First-principles data

With HISS, we obtain for a near-interface O vacancy with incorporated H in the Si4O5N2/Si(001) stack (0.6 angstroms inside the silicon from interface 2) (remark: one site in one model; shallow levels aren't counted; a nearby site is lower; a lower state of another sort isn't counted) a q(E_F = E_VBM), Si of 1 e and a q at E_F = E_CBM of Si of -1 e.

With HSE06 on r²SCAN geometries, we obtain for a Ga atom (bonded to 4 O; 3.90 Å from the defect) at interstitial H (charge -1; as a hydroxyl; nearest metals Ga at 2.3 Å, Ga at 2.5 Å, Ga at 2.5 Å, Zn at 3.0 Å and Zn at 3.5 Å) in Ga-Zn-O in the amorphous phase (Ga:Zn at. ratio 1:2) (remark: such values missed their lab check; a learned potential made the glass; metals trap two of the electrons, and in HSE06 such forms are almost never as stable as charge +1) a gallium-71 quadrupolar coupling C_Q of 11.8 MHz.

With DFT-HSE06, we obtain for an Au(Si)-In(Si) pair in diamond cubic Si (charge -1, spin 1/2, about Cs symmetry, nucleus: In with 3 Si at 2.53 to 2.54 Å and 1 Au at 2.74 Å, part of the defect, 3.84 Å from the atom with the most spin) a spin density integrated over the atom's Voronoi cell of 0.005 electrons, a s-projected spin magnetization within the atom's PAW sphere of -0.002 electrons, a PAW-sphere p spin population of the atom of 0.003 electrons and a d-orbital spin population in the atom's PAW sphere of 0.009 electrons.

With PBEsol (partly with r²SCAN force constants) + T-matrix and Boltzmann transport, we obtain for Fe(Al) in zinc-blende AlSb (neutral defect with 5 unpaired electrons) (remark: the same calculation in r2SCAN missed its lab check; leaves out scattering by the defect's spin or reorientation) a κ_lat(300 K) at a defect concentration of 1×10¹⁷ cm⁻³ of 40.7 W m⁻¹ K⁻¹, a κ_ph (T = 300 K, n_def = 1 × 10¹⁸ cm⁻³) of 40.5 W m⁻¹ K⁻¹, a phonon thermal conductivity at 300 K and a defect density of 1 × 10¹⁹ cm⁻³ of 38.3 W m⁻¹ K⁻¹, a 300 K lattice thermal conductivity at a defect density of 1E20 cm-3 of 27.1 W m⁻¹ K⁻¹ and a phonon thermal conductivity at 300 K and a defect density of 1 × 10²¹ cm⁻³ of 11.4 W m⁻¹ K⁻¹.